compound	space group	functional	result
Ga₆AlSb₃As₄	Imm2	r²SCAN	density 5.202 g/cm³; average nearest-neighbour interatomic distance 2.526 Å; lattice parameter a 4.160 Å; b-axis length 4.161 Å; unit cell dimension c 40.96 Å; Sb-site bond length averaged over the 4 nearest neighbours 2.614 Å
W₂TiTe₆	P6̄m2	r2SCAN+rVV10	density 7.983 g/cm³; average nearest-neighbour interatomic distance 2.740 Å; lattice parameter a 3.600 Å; unit cell dimension c 21.89 Å; Te-site bond length averaged over the 3 nearest neighbours 2.740 Å
NbTiIr₆	P6̄m2	r²SCAN	density 18.35 g/cm³; average nearest-neighbour interatomic distance 2.725 Å; lattice parameter a 5.517 Å; unit cell dimension c 4.444 Å; Ti-site bond length averaged over the 12 nearest neighbours 2.751 Å
Cu₃InSe₆	Cmmm	GGA-PBEsol	density 6.189 g/cm³; average nearest-neighbour interatomic distance 2.449 Å; lattice parameter a 9.381 Å; b-axis length 11.42 Å; unit cell dimension c 3.903 Å; average distance from the Se site to its first coordination shell 2.463 Å
SrY2Cl8	P4/mmm	r²SCAN	density 3.062 g/cm³; average nearest-neighbour interatomic distance 2.830 Å; lattice parameter a 6.573 Å; unit cell dimension c 6.891 Å; Cl-site bond length averaged over the 8 nearest neighbours 3.117 Å
B₅P₂NSb₂	R3m	r²SCAN	density 4.698 g/cm³; average nearest-neighbour interatomic distance 1.915 Å; lattice parameter a 3.345 Å; unit cell dimension c 40.87 Å; N-site bond length averaged over the 4 nearest neighbours 1.878 Å
Cu₂AlBS₄	Aem2	HSE06	density 3.700 g/cm³; average nearest-neighbour interatomic distance 2.051 Å; lattice parameter a 7.296 Å; b-axis length 7.300 Å; unit cell dimension c 9.880 Å
Cd4Zn2S3Se3	C2/m	r²SCAN	density 6.178 g/cm³; average nearest-neighbour interatomic distance 2.648 Å; lattice parameter a 20.15 Å; b-axis length 3.810 Å; unit cell dimension c 6.788 Å; conventional unit cell angle β 109.6 degrees